r2SCAN-L run on cubic AgNb3 (space group Pm-3n, cubic) finished: average volume per atom = 18.0 Å^3/atom